Computed values

formula  functional  shortest bond from adsorbate Si to surface Ir [Å]  F-Si bond length within the adsorbate [Å]
SiF3 adsorbed at the (011) face of IrSi with Si termination (axis convention b < a < c)  rev-vdW-DF2  2.33  1.61